First-principles data

When N diffusion along the Σ13 (510)[001] symmetric tilt grain boundary in bcc Mo is calculated with RPBE (remark: the same calculation in r2SCAN missed its lab check), the energy barrier for interstitial nitrogen migration parallel to [001] is 0.69 eV and the energy barrier for interstitial nitrogen migration parallel to [1-50] is 2.15 eV.
We ran DFT (PBEsol) on N diffusion along the (21-31) twin boundary in hcp Ru (remark: the same calculation in r2SCAN missed its lab check) and found that its energy barrier for interstitial nitrogen migration parallel to [-12-1-3] is 0.50 eV and its migration barrier of the interstitial N (in the plane, perpendicular to [-12-1-3]) is 1.37 eV.